Simulation summary

r2SCAN predicts that ordered Sn0.5Si0.5O2 in No. 65 (biaxial ε_∥ = +1.5%, (010) plane) has a strain energy of 9.830 meV per atom and an average in-plane stress (tensile positive) of 10.63 GPa.

PBE predicts that ordered Al0.125In0.125Ga0.75Sb in No. 216 (biaxial ε_∥ = +3%, (110) plane) has a strain energy of 15.10 meV per atom and an average in-plane stress (tensile positive) of 2.548 GPa.

Tersoff (force field) predicts that ordered Ge0.9375Si0.0625 in No. 156 (biaxial ε_∥ = -2.4%, (0001) plane) has a strain energy of 15.98 meV per atom and an average in-plane stress (tensile positive) of -4.883 GPa.

PET-OMAD-S (machine-learned potential) gives a 2D sheet of BiSbSeTe2 (strained +1.5% along both in-plane axes) a strain energy of 2.771 meV per atom and a mean in-plane stress (σ_xx + σ_yy)/2 (negative in compression) of 0.946 N/m.

PBE predicts that zinc-blende InBi (biaxial ε_∥ = -0.8%, (110) plane) has a strain energy of 0.762 meV per atom and an average in-plane stress (tensile positive) of -0.402 GPa.

PET-MAD-S 1.6 (machine-learned potential) gives Ga2AlAs3 in I-4m2 (+1% biaxial strain in the (001) plane) a strain energy of 1.477 meV per atom and an average in-plane stress (tensile positive) of 1.026 GPa.

PET-MAD-S 1.6+D3(BJ) (machine-learned potential) gives ZnSnO3 in No. 160 (biaxial ε_∥ = -1.2%, (0001) plane) a strain energy of 2.621 meV per atom and an average in-plane stress (tensile positive) of -2.790 GPa.

PBEsol predicts that Si7C4Ge3 in Imm2 (-1.2% biaxial strain in the (001) plane) (remark: doubtful) has a strain energy of 2.966 meV per atom.

PET-OMat-S (machine-learned potential) predicts that AuBe5-type ZrNi5 in F-43m (-1.6% biaxial strain in the (111) plane) has a strain energy of 6.887 meV per atom and an average in-plane stress (tensile positive) of -5.680 GPa.

Tersoff (force field) gives Ge2Si in No. 119 (biaxial ε_∥ = +1%, (001) plane) a strain energy of 2.043 meV per atom and an average in-plane stress (tensile positive) of 1.492 GPa.

PET-OMAD-S (machine-learned potential) gives luzonite-type In0.75Ga0.25As in No. 215 (under uniaxial strain of -3% in the [110] direction) a strain energy of 5.744 meV per atom and a uniaxial stress (+ tensile, − compressive) of -2.285 GPa.

SevenNet-l3i5 (machine-learned potential) predicts that ordered HfSn0.5Si0.5O4 in No. 119 (biaxial ε_∥ = +2%, (001) plane) has a strain energy of 9.792 meV per atom and an average in-plane stress (tensile positive) of 6.200 GPa.

PET-OMat-S (machine-learned potential) gives FePtNi6 in No. 25 (biaxial ε_∥ = +1%, (001) plane) a strain energy of 2.302 meV per atom and an average in-plane stress (tensile positive) of 3.144 GPa.

PET-OMAD-S (machine-learned potential) predicts that ordered Sn0.5Ge0.5 in No. 44 (under uniaxial strain of +2.4% in the [010] direction) has a strain energy of 3.188 meV per atom and a uniaxial stress (+ tensile, − compressive) of 1.432 GPa.

PET-OMat-S (machine-learned potential) gives Ba2ScNbO6 in P4/mmm (-2% biaxial strain in the (001) plane) a strain energy of 11.64 meV per atom and an average in-plane stress (tensile positive) of -6.672 GPa.

PBE gives a sheet of MoSSe (+0.5% biaxial strain in its plane) a strain energy of 0.559 meV per atom and a mean in-plane stress (σ_xx + σ_yy)/2 (negative in compression) of 0.731 N/m.